DFT results

Heusler MnRh2Sn in Fm-3m, #225 | r²SCAN | formation energy: -0.59 eV per atom
AsYb in Fm-3m, #225 | optB88-vdW | formation energy: -1.22 eV per atom [experiment: formation enthalpy = -61.8 kcal/mol (NaCl structure)]
Bi2Mo2O9 in P2_1/c, #14 | PBE+D3 (remark: D3 may have made this false) | formation energy: -1.77 eV per atom
η-TiNi3 in P63/mmc | LDA | formation energy: -0.54 eV per atom [experiment: formation enthalpy = -140.16 kJ/mol (298 K)]